First-principles data

Compound; Symmetry; Functional; Volume [Å³/atom]
CdGa4O7; C2/c; r²SCAN; 13.2